Computed values

PBE0-D3(BJ)//ωB97X-D3(BJ) run on dissociation of an isolated MoClBr molecule into MoBr and Cl⁻ upon capture of a free electron (remark: not checked against measurements) finished: thermodynamic threshold (T = 0 K) = 0.34 eV
HSE06 ΔSCF on r2SCAN+rVV10 geometries run on bare a-InGaZnO4, C atom (bonded to 3 H and N; one of 8 alike) of intact adsorbed Zr(NMe2)4, surface concentration Γ = 0.86 nm⁻² (remark: its lab check passed, but had no case like this; one small patch, and a learned potential made the glass; partly dissociated, with a bond stretched by over 18%) finished: binding energy Eb of the carbon 1s level with respect to the vacuum level of the surface without adsorbates (calibrated to one measured line) = 291.36 eV
optB88-vdW//r2SCAN+rVV10 run on methylated amorphous SiO2 with 2.8 × 10¹⁴ Si-CH3/cm² and 1.4 × 10¹⁴ OH/cm² (SiOCH model), reaction [C4H9O3P]H* + Hf(NMe2)4 → [C4H9O3P]Hf(NMe2)3* + HNMe2 (Hf(NMe2)4 = tetrakis(dimethylamido)hafnium) at a full inhibitor layer of butylphosphonic acid (bound by BuPO3H2 + OH* → PC4H10O3* + H2O; 0.7 per nm²), cell footprint 1.45 nm² (remark: not checked against measurements; one patch of a glass that a learned potential made; the slab may have a lower form) finished: reaction energy from the separated reactants to the adsorbed products = -2.72 eV, ΔE_rxn (separated reactants → separated products) = -1.86 eV
r2SCAN+rVV10 run on a free-standing (100) film of 6 cation layers cut from polar orthorhombic (Pca21) HfO2, polar axis c, with 1 HF taken up on each face per 25 Å² cell (remark: not checked against measurements) finished: mean d(M–OH) for surface OH bonded to 2 cations = 2.15 Å, ⟨q_Bader⟩ of μ_2-OH at the surface = -0.68 e
rev-vdW-DF2 run on CNC on Co(0001) finished: d_min(C–Co), adsorbate C to surface Co = 1.88 Å, d_min(N–Co), adsorbate N to surface Co = 2.07 Å, d(C–N) in the adsorbate = 1.36 Å
RPBE//r2SCAN+rVV10 run on (110) surface of silicon with every outermost atom terminated by a single hydrogen atom, etch step (*Si)(*SiH)2SiH + Cl2(g) → (*Si)(*SiH)2SiCl + HCl(g) (Cl2 replacing H), computational cell spanning 1.25 nm² in the surface plane (remark: not checked against measurements) finished: ΔE (separated reactants → separated products) = -2.36 eV
r2SCAN-D4/SMD//B3LYP-D4 run on the aqueous cleavage of the Si-N bond of Si(NH2)3-NHSi(NH2)3 (a cluster model of silicon nitride) by acid hydrolysis with H3O⁺, 3 further explicit waters, etchant at 1 mol/L, associative path (remark: this method missed its lab check) finished: ΔG_IM4 relative to the sum of the isolated reactants (adduct, T = 25 °C) = -45.0 kJ/mol, ΔG of the fifth intermediate (adduct) vs. separated reactants at 25 °C = -74.2 kJ/mol, Gibbs energy of the sixth activated complex (Si-N cleavage) minus the summed Gibbs energies of the isolated reactants at 25 °C = -48.0 kJ/mol, ΔG of the product complex vs. separated reactants (25 °C) = -141.3 kJ/mol
RPBE on r2SCAN+rVV10 geometries run on one Ni atom on free-standing monolayer 1H-WS2 with two neighbouring empty S columns (remark: not checked against measurements) finished: through-sheet diffusion barrier from where the atom lands = 2.29 eV
DFT (PBEsol) run on anion-substituted WZ GaN ([P] = 4.17% of anions), unstrained single-domain Ga48P2N46 supercell (remark: the same calculation in r2SCAN+rVV10 missed its lab check) finished: piezoelectric tensor component d33 = 2.6 pm/V, piezoelectric tensor component d31 = -1.4 pm/V, piezoelectric tensor component d15 = -3.0 pm/V, substrate-clamped piezoelectric response d33,f along c = 1.97 pm/V
r2SCAN ΔSCF on r2SCAN+rVV10 geometries run on hydroxylated monoclinic ZrO2(-111), with 4.5 bridging OH per nm², surface O atom (bonded to H and Zr, and to C of the adsorbate; 0.7 Å above the adsorbate-free surface's top heavy atom) beside intact adsorbed hexafluoroacetylacetone (enol), coverage 0.75 per nm² (remark: its lab check passed, but had no case like this; at best metastable, as a reacted form is lower; a bond of the surface opens) finished: binding energy Eb of the oxygen 1s level with respect to the vacuum level of the surface without adsorbates (calibrated to one measured line) = 537.87 eV, O 1s binding energy shift relative to the substrate peak = 3.21 eV, initial-state contribution to the substrate-referenced oxygen 1s binding-energy shift = 2.05 eV, final-state term of ΔEB(O 1s) relative to the substrate peak = 1.16 eV
r2SCAN (VASP) run on SiC (P6_3mc), substitutional Ti on the Si site at the (4,4) quadruple Shockley stacking fault on the (0001) plane, 4H polytype, Zhdanov notation read towards the Si face, charge state 0 finished: relaxation volume far from the fault = 5.4 Å^3
ωB97M-V//ωB97X-D3(BJ) run on reaction ZnCl(OH)⁺(g) → ZnCl⁺(g) + OH(g) (remark: not checked against measurements) finished: dissociation energy at 0 K = 1.90 eV